Simulation summary

| formula | case | method | remark | result |
|---|---|---|---|---|
| clean (111) surface of copper | HfCl4 adsorbed on a full inhibitor layer of 1,2-ethanedithiol (bound by ethanedithiol → C2H5S2* + ½ H2; 6.1 per nm²), 1.48 nm² supercell | transition-state theory on optB88-vdW//r2SCAN+rVV10 | not checked against measurements; with estimated vibrations | Arrhenius activation energy of molecular desorption (250 °C) 0.76 eV; log10 of the rate constant of molecular desorption in s⁻¹ (150 °C) 7.8; log10 of the rate constant of molecular desorption in s⁻¹ (250 °C) 9.6; log10 of the rate constant of molecular desorption in s⁻¹ (350 °C) 10.7 |
| clean (0001) surface of ruthenium | reaction Ru(tmm)(CO)3 → Ru(tmm)(CO)2* + CO* (Ru(tmm)(CO)3 = tricarbonyl(trimethylenemethane)ruthenium) at a full inhibitor layer of 1-octanethiol (bound by OctSH → C8H17S* + ½ H2; 5.7 per nm²), 1.57 nm² supercell | rev-vdW-DF2//r2SCAN+rVV10 | not checked against measurements; the inhibitors move aside, over an unknown barrier | reaction energy (from the separated reactants to the adsorbed products) 2.10 eV |
| clean (110) surface of tungsten | reaction MoO2(acac)2 → MoO(acac)2* + O* (MoO2(acac)2 = bis(acetylacetonato)dioxomolybdenum) at a full inhibitor layer of acetic acid (bound by AcOH → C2H3O2* + ½ H2; 7.4 per nm²), 1.48 nm² supercell, gas pressure 10 Pa | transition-state theory on rev-vdW-DF2//r2SCAN+rVV10 | not checked against measurements; from a constrained structure, not a true saddle; the final products' energy is unknown; the inhibitors move aside, over an unknown barrier; with estimated vibrations | log10 of the net rate per site in s⁻¹, ignoring competing reactions (150 °C) -54.6; log10 of the net rate per site in s⁻¹, ignoring competing reactions (250 °C) -45.3; log10 of the net rate per site in s⁻¹, ignoring competing reactions (350 °C) -38.9 |
| hydroxylated ($\bar{1}$11) surface of monoclinic HfO$_2$ with terminal and bridging OH coverages of 2.3 and 2.3 nm⁻², respectively | reaction O-H* + Ru(dmbd)(CO)3 → O-Ru(CO)3(dmbd·H)* (Ru(dmbd)(CO)3 = tricarbonyl(2,3-dimethylbutadiene)ruthenium), 1.31 nm² supercell | r2SCAN+rVV10 | not checked against measurements | reaction energy (from the separated reactants to the adsorbed products, with the surface annealed) -0.56 eV |
| pristine (100) surface of TiN | reaction [C2H5S]* + Ru(EtCp)2 → EtCp* + [C2H5S]Ru(EtCp) (Ru(EtCp)2 = bis(ethylcyclopentadienyl)ruthenium) at a full inhibitor layer of ethanethiol (bound by EtSH → C2H5S* + ½ H2; 5.0 per nm²), less one molecule per cell,, 1.78 nm² supercell, gas pressure 10 Pa | transition-state theory on r2SCAN+rVV10 | not checked against measurements; from a constrained structure, not a true saddle; with estimated vibrations | Arrhenius activation energy of the reaction from the adsorbed state (250 °C) 2.26 eV; log10 of the prefactor of the reaction from the adsorbed state in s⁻¹ (250 °C) 13.5; log10 of the rate constant of the reaction from the adsorbed state in s⁻¹ (250 °C) -8.3; log10 of the reaction probability per collision (250 °C) -26.7 |
| distorted cubic TaN(100), bare | MoCl5 adsorbed on a full inhibitor layer of 3-hexyne (bound by hexyne → C6H9* + ½ H2; 3.2 per nm²), less one molecule per cell,, 1.54 nm² supercell, gas pressure 10 Pa | transition-state theory on optB88-vdW//r2SCAN+rVV10 | not checked against measurements; its electronic state is in doubt; the ideal slab's distortion is peculiar to this cell; with estimated vibrations | log10 of the equilibrium fractional coverage by the intact molecule, ignoring reactions (400 °C) 0.0 |
| amorphous SiO2 with 4.1 OH per nm² | reaction O-H* + Ru(EtCp)2 → O-Ru(EtCp)* + EtCpH (Ru(EtCp)2 = bis(ethylcyclopentadienyl)ruthenium) at a full inhibitor layer of 2,2,6,6-tetramethyl-3,5-heptanedione (enol) (bound by Hthd + OH* → C11H19O2* + H2O; 1.4 per nm²), 1.45 nm² cell, gas at 10 Pa | transition-state theory on r2SCAN+rVV10 | not checked against measurements; one patch of a glass that a learned potential made; the reference layer relaxed to a lower form; the slab has a lower form; with estimated vibrations | log10 of the rate constant of desorption of the gaseous product in s⁻¹ (250 °C) 8.0; log10 of the reaction probability per collision (250 °C) -31.2 |
| a-Si$_2$N$_2$O surface with 1.7 NH$_2$ nm⁻², 3.4 OH nm⁻² and 3.4 NH nm⁻² | reaction N-H* + Mo(PhEt)2 → N-Mo(PhEt)(PhEt·H)* (Mo(PhEt)2 = bis(ethylbenzene)molybdenum), 1.18 nm² supercell | HSE06-D3(BJ)//r2SCAN+rVV10 | not checked against measurements; its edge-sharing tetrahedra may be unusually reactive; one patch of a glass that a learned potential made; the slab has a lower form | reaction energy (from the separated reactants to the adsorbed products) 0.87 eV |
| clean (110) surface of molybdenum | inhibitor layer of (dimethylamino)dimethyl(3,3,3-trifluoropropyl)silane (bound by SiMe2(C2H4CF3)(NMe2) → SiC7H15NF3* + ½ H2), 1.54 nm² supercell | r2SCAN+rVV10 | this method missed its lab check on layers' densities and losses | saturation coverage (until sites run out or further molecules gain over 1.1 eV less than the first) 2.0 molecules per nm² |
| a-Si$_3$N$_4$ with 4.3 F/nm² and 4.3 NH/nm² | reaction Hf(OtBu)4 → Hf(OtBu)3* + OtBu* (opening one of the surface's Si-N bonds; Hf(OtBu)4 = tetrakis(tert-butoxo)hafnium), 1.16 nm² supercell | HSE06-D3(BJ)//r2SCAN+rVV10 | not checked against measurements; its edge-sharing tetrahedra may be unusually reactive; one patch of a glass that a learned potential made; the slab has a lower form | reaction energy (from the separated reactants to the adsorbed products) -1.07 eV |